{"formula": "spinel CoFe2O4", "sg": "Fd-3m", "xc": "r²SCAN+U", "calculated density [g/cm3]": 5.16, "energy above the convex hull of competing phases [meV atom⁻¹]": 11, "experiment": "density = 5300 kg/m³, or 5.3 g/cm³ (literature input to plate model)"}
{"formula": "LuAlB2O6", "sg": "C2/c", "xc": "r²SCAN", "net spin moment [μB per atom]": 0.00}
{"formula": "ThMnSi2", "sg": "Cmcm", "xc": "r²SCAN", "formation energy per atom [eV/atom]": -0.63}
{"formula": "Mn3GaH", "sg": "P4mm", "xc": "r²SCAN", "highest magnetic moment on any atom [μB]": 2.79, "magnetisation μ_0M [T]": 0.00, "Fermi-level spin polarization magnitude [%]": 0.00, "lowest energy among non-FM spin configurations, referenced to FM [meV per magnetic atom]": -40}
{"formula": "V5Ge3", "sg": "P4/mmm", "xc": "r²SCAN", "calculated density [g/cm3]": 6.95, "cohesive energy (E_coh) [eV/atom]": 4.52, "density of states at the Fermi level [per eV per atom]": 0.446}
{"formula": "PtWCl6", "sg": "C2/m", "xc": "HSE06+D3", "calculated E_g [eV]": 1.32}
{"formula": "Cs4(CN)Br3", "sg": "R3m", "xc": "r²SCAN", "mean atomic volume [Å3/atom]": 35.8}
{"formula": "Mn2NbSn", "sg": "Fm-3m", "case": "(210) surface plane", "xc": "r²SCAN", "workfunction [eV]": 4.03}
{"formula": "NaBH4", "sg": "P42/nmc", "case": "(110) surface", "xc": "r²SCAN", "surface formation energy [J m⁻²]": 0.13}
{"formula": "K4Mg2OsTaO6F6", "sg": "P3m1", "xc": "HSE06", "calculated E_g^dir [eV]": 1.38}
{"formula": "IrSb2O5", "sg": "Cc", "xc": "r²SCAN+rVV10", "calculated density [g/cm3]": 8.70, "energy above the convex hull of competing phases [meV atom⁻¹]": 100, "cohesive energy (E_coh) [eV/atom]": 4.69, "density of states at the Fermi level [per eV per atom]": 0.18}
{"formula": "Bi2PoTe2", "sg": "R-3m", "xc": "r²SCAN+rVV10", "formation energy per atom [eV/atom]": -0.24}